Crystal, Space group, Method, Remark, ΔE_mix vs. I4mm LaZn₃Si and I4mm LaHg₃Si [meV/atom]
lanthanum zinc mercury silicide La₂Zn₃Hg₃Si₂, C2, LDA, doubtful: it includes the strain energy of another functional's geometry, -19.95